First-principles data

Crystal; Space group; Theory; Result
InAsSe; P2₁/m; r²SCAN+rVV10; "density 5.72 g/cm³; energy above competing phases 27 meV/atom; cohesive energy 3.23 eV/atom"
YCuGa2; Cmmm; r2SCAN; "density 6.63 g/cm³; energy above competing phases 10 meV/atom; cohesive energy 4.01 eV/atom; states at Fermi level 0.45 per eV per atom"
SrNb₁₅N₂₀; Cm; r2SCAN; "density 6.94 g/cm³; energy above competing phases 105 meV/atom; cohesive energy 6.53 eV/atom; states at Fermi level 0.18 per eV per atom"
Li₃CaMnN₃; R-3; r2SCAN; "density 3.04 g/cm³; energy above competing phases -25 meV/atom; cohesive energy 3.86 eV/atom"